Formula  Space group  System  Theory  Density of states within about 0.4 eV of the Fermi level [states/eV per atom]
TaSnS3Se  P3m1, No. 156  Pb substitutional on Sn (PbSn), 1/4 substitution  DFT-LDA  0.302